First-principles data

| Compound | Symmetry | Method | ΔEf [eV/atom] | observed |
|---|---|---|---|---|
| BaLaH₅ | C2/c, monoclinic | DFT (r2SCAN) | -0.58 | - |
| magnesium metasilicate post-perovskite | - | DFT (LDA) | -3.07 | MgSiO3 (enstatite, Pbca): formation enthalpy -1545.6 kJ/mol (298 K, assessed for consistency with phase equilibria) |
| Li₂TiTeO₆ | Fm3̄m, cubic | DFT (PBEsol) | -1.93 | - |
| Ba₃Sc₄O₉ | R3̄m, rhombohedral | SevenNet-l3i5 (machine-learned potential) | -3.22 | - |